1. CaMgSn2O6 [R3], temperature: 300, carriers: electrons, doping: 19: r²SCAN AMSET n-type PF_best/PF_worst at 300 K and the optimal doping for the best axis 1.2, ZT at optimal n-type doping (T = 300 K, assumed κ_L) 0.10, conduction-band deformation potential 4.5 eV, ε_inf specified in the AMSET settings 3.6, static dielectric constant ε_s (AMSET input) 10.3, polar phonon effective energy ħω_eff 71 meV